Task: estimate the DD-RSH-CAM result for Sb on Se's site in MgZnSe2 [P-4m2] (an ordered alloy) (remark: a further charge may be stable; this method missed its lab check).
Answer: maximum stable charge state, q_max 3 e and minimum stable charge state -1 e

Q: What does DD-RSH-CAM give for B on Al's site in rhombohedral LaAlO3 [R-3c] (remark: the carriers may be the host's own; a charge may not be stable; a further charge may be stable)?
A: The maximum stable charge state, q_max is 4 e.

Task: estimate the HSE06 result for Re on Pb's site in PbZrO3 [Pbam] (on the 4h site with 8 O neighbours at a mean 2.73 Å) (remark: a further charge may be stable).
Answer: maximum stable charge state, q_max 5 e and minimum stable charge state -3 e

Task: estimate the r2SCAN with HSE06 band edges result for Na substituting for Zr (Na_Zr) in polar orthorhombic zirconium dioxide (remark: a further charge may be stable).
Answer: maximum stable charge state, q_max 1 e